Simulation summary

A neutral Ge interstitial in Ge5Si in R3 (24-atom cell) was studied in PBE, where its maximum atomic displacement in the host lattice equals 0.115 Å.
Within PBE, a neutral V_O center (4-fold site) in ordered Zr0.75Ti0.25O2 in I-42m (supercell size: 24 atoms) is found to have a maximum atomic displacement in the host lattice of 0.208 Å.
Within PBE, a neutral O interstitial in Li2Sr2Mg2O5 in P-3m1 (33-atom cell) is found to have a maximum atomic displacement in the host lattice of 0.680 Å.
Within PBE+D3(BJ), a neutral Li_i center in MgI2O6 in P3 (supercell size: 27 atoms) is found to have a maximum atomic displacement in the host lattice of 1.972 Å.
A neutral B_i center in AlBN2 in Cm (supercell size: 32 atoms) was studied in PBE, where its maximum atomic displacement in the host lattice equals 1.288 Å.
Within PBEsol, a neutral Cl_i center in La2NCl3 in Ibam (supercell size: 24 atoms) is found to have a maximum atomic displacement in the host lattice of 2.861 Å.
A neutral S interstitial in WSSe in P3m1 (36-atom cell) was studied in rev-vdW-DF2, where its maximum atomic displacement in the host lattice equals 1.477 Å.
Within r2SCAN, a neutral Ga_i center in Ga2BiSe4 in P4/nnc (supercell size: 28 atoms) is found to have a maximum atomic displacement in the host lattice of 0.049 Å.